DFT results

r2SCAN meta-GGA predicts that V_O–H complex near the a-SiO$_{2}$/a-InGaZnO$_{4}$ interface (depth in a-SiO$_{2}$ = 5.6 Å, relative to interface 1) (remark: one site in one model; the passivant doesn't stay bonded at the defect; an unsure charge correction; its depth differs with its charge; not checked against measurements) has a H dissociation energy to interstitial H 4.1 Å into a-SiO$_{2}$, E$_{F}$ at the VBM of a-InGaZnO$_{4}$ of 0.78 eV.